Computed values

According to Boltzmann equation in r²SCAN+rVV10, In3AsSe3 in Cm has a fraction of the phonon thermal conductivity carried by interband tunneling at 300 K (r2SCAN BTE) of 2.76 %, a ratio of κ_L in the most conductive direction to that in the least conductive at 300 K (Boltzmann transport, r²SCAN) of 2.33, a lattice contribution to the thermal conductivity along the least conducting axis at 300 K, calculated by solving the BTE with the r²SCAN functional of 1.56 W/(m·K), an average frequency-normalised phonon linewidth at 300 K (Boltzmann transport, r2SCAN) of 1.75 %, a direction-averaged lattice contribution to the thermal conductivity at 300 K from Boltzmann transport theory at the r2SCAN level of 2.46 W/(m·K) and a mean phonon thermal conductivity κ_ph at 300 K and 50 nm grain size calculated using r2SCAN with van der Waals corrections of 1.5 W/(m·K).
According to Boltzmann equation in r²SCAN+rVV10, CdIn2SiAs4 in I-42m has a fraction of the phonon thermal conductivity carried by interband tunneling at 300 K (r2SCAN BTE) of 0.96 %, a ratio of κ_L in the most conductive direction to that in the least conductive at 300 K (Boltzmann transport, r²SCAN) of 1.14, a lattice contribution to the thermal conductivity along the least conducting axis at 300 K, calculated by solving the BTE with the r²SCAN functional of 7.89 W/(m·K), an average frequency-normalised phonon linewidth at 300 K (Boltzmann transport, r2SCAN) of 0.95 % and a direction-averaged lattice contribution to the thermal conductivity at 300 K from Boltzmann transport theory at the r2SCAN level of 8.62 W/(m·K).
At the Boltzmann equation in r²SCAN level, Sr6SnO8 in Fm-3m shows a fraction of the phonon thermal conductivity carried by interband tunneling at 300 K (r2SCAN BTE) of 6.29 %, a ratio of κ_L in the most conductive direction to that in the least conductive at 300 K (Boltzmann transport, r²SCAN) of 1.00, a lattice contribution to the thermal conductivity along the least conducting axis at 300 K, calculated by solving the BTE with the r²SCAN functional of 5.39 W/(m·K), an average frequency-normalised phonon linewidth at 300 K (Boltzmann transport, r2SCAN) of 2.59 % and a κ_l,avg at T = 300 K (r²SCAN) of 5.39 W/(m·K).
According to Boltzmann equation in r²SCAN+rVV10, chalcopyrite copper aluminum telluride has a fraction of the phonon thermal conductivity carried by interband tunneling at 300 K (r2SCAN BTE) of 1.00 %, a ratio of κ_L in the most conductive direction to that in the least conductive at 300 K (Boltzmann transport, r²SCAN) of 1.03, a lattice contribution to the thermal conductivity along the least conducting axis at 300 K, calculated by solving the BTE with the r²SCAN functional of 10.71 W/(m·K), an average frequency-normalised phonon linewidth at 300 K (Boltzmann transport, r2SCAN) of 0.90 % and a direction-averaged lattice contribution to the thermal conductivity at 300 K from Boltzmann transport theory at the r2SCAN level of 10.94 W/(m·K). In the lab, it shows a thermal conductivity of 0.032 W/(cm K) (chalcopyrite).
According to Boltzmann equation in r²SCAN, gallium(III) nitride has a fraction of the phonon thermal conductivity carried by interband tunneling at 300 K (r2SCAN BTE) of 0.02 %, a ratio of κ_L in the most conductive direction to that in the least conductive at 300 K (Boltzmann transport, r²SCAN) of 1.01, a lattice contribution to the thermal conductivity along the least conducting axis at 300 K, calculated by solving the BTE with the r²SCAN functional of 229.82 W/(m·K), an average frequency-normalised phonon linewidth at 300 K (Boltzmann transport, r2SCAN) of 0.17 % and a κ_l,avg at T = 300 K (r²SCAN) of 230.7 W/(m·K). Experiment gives GaN (P63mc) a thermal conductivity of 2 W/(cm K) (approximate).
According to Boltzmann equation in r²SCAN, Cd2Sn2AsP3 in C2 has a fraction of the phonon thermal conductivity carried by interband tunneling at 300 K (r2SCAN BTE) of 0.42 %, a ratio of κ_L in the most conductive direction to that in the least conductive at 300 K (Boltzmann transport, r²SCAN) of 1.15, a lattice contribution to the thermal conductivity along the least conducting axis at 300 K, calculated by solving the BTE with the r²SCAN functional of 11.35 W/(m·K), an average frequency-normalised phonon linewidth at 300 K (Boltzmann transport, r2SCAN) of 0.89 % and a κ_l,avg at T = 300 K (r²SCAN) of 12.3 W/(m·K).
At the Boltzmann equation in r²SCAN level, SrSnTeO6 in P312 shows a fraction of the phonon thermal conductivity carried by interband tunneling at 300 K (r2SCAN BTE) of 1.59 %, a ratio of κ_L in the most conductive direction to that in the least conductive at 300 K (Boltzmann transport, r²SCAN) of 2.28, a lattice contribution to the thermal conductivity along the least conducting axis at 300 K, calculated by solving the BTE with the r²SCAN functional of 4.36 W/(m·K), an average frequency-normalised phonon linewidth at 300 K (Boltzmann transport, r2SCAN) of 1.05 % and a κ_l,avg at T = 300 K (r²SCAN) of 8.09 W/(m·K).
At the Boltzmann equation in r²SCAN+rVV10 level, CsBe4P3 in P4/mmm shows a fraction of the phonon thermal conductivity carried by interband tunneling at 300 K (r2SCAN BTE) of 2.07 %, a ratio of κ_L in the most conductive direction to that in the least conductive at 300 K (Boltzmann transport, r²SCAN) of 3.83, a lattice contribution to the thermal conductivity along the least conducting axis at 300 K, calculated by solving the BTE with the r²SCAN functional of 3.67 W/(m·K), an average frequency-normalised phonon linewidth at 300 K (Boltzmann transport, r2SCAN) of 1.38 % and a direction-averaged lattice contribution to the thermal conductivity at 300 K from Boltzmann transport theory at the r2SCAN level of 10.60 W/(m·K).